DFT results

1. MgCd4Se5 (space group I-4): DD-r²SCANH with spin-orbit coupling lowest direct band-to-band transition energy minus band gap in DD-r2SCANH 0.00 eV
2. Ac2RuZn (space group P4/mmm): r2SCAN meta-GGA ρ 9.36 g/cm^3, cohesive energy (E_coh) 3.80 eV atom⁻¹, electronic density of states at the Fermi level N(EF) 0.772 per eV per atom
3. RuOsGe2Si (space group Pbcn): r²SCAN+rVV10 volume per atom 15 Å³/atom
4. FeIr4 (space group I4/mmm): r2SCAN meta-GGA highest magnetic moment on any atom 3.04 Bohr magnetons, magnetisation μ0M 0.00 T, magnitude of the spin polarization at the Fermi level 0.0 %, energetic preference for ferromagnetism over the lowest-lying alternative ordering -96 meV per magnetic atom
5. SrRh4P3 (space group P4/mmm): r2SCAN meta-GGA volume per atom 17 Å³/atom
6. MgSnF6 (space group R-3): r²SCAN+rVV10 frequency of the lowest Γ-point optical mode 135 cm^-1, ω_max(Γ) with LO–TO splitting 671 cm^-1
7. BaAgSeF (space group P4/nmm): HSE06 hybrid DFT calculated VBM–CBM gap 2.3 eV
8. paraelectric LiNbO3: a calculation of effective masses (r²SCAN on HSE06's structure, without spin-orbit coupling) average effective mass of holes with the r²SCAN functional 2.79 mₑ, electron density-of-states effective mass 2.50 mₑ, electron effective mass in the lightest direction 0.50 mₑ, effective electron mass mn* in the direction of largest mass 0.75 mₑ, CB to CB+1 separation ΔE at the CBM k-point 1.12 eV, valence-band DOS effective mass 7.62 mₑ
9. Cs3In4Bi4 (space group I4/mmm), wavelength: 633, thickness: 10: r²SCAN+rVV10, for the best-conducting or the mean polarisation energy ħω_pl of the lowest plasma resonance (highest-conductivity or mean polarisation) 1.06 eV
10. M'-type LuTaO4: HSE06 hybrid DFT calculated VBM–CBM gap 5.8 eV
11. BeTe (space group F-43m): r²SCAN, of the electrons alone, at long wavelengths Δn 0.000, refractive index 2.627 [observed: refractive index = 2.65 (at 589 nm)]
12. AgBe3ScS5 (space group P3m1): r2SCAN meta-GGA ρ 3.35 g/cm^3, cohesive energy (E_coh) 4.57 eV atom⁻¹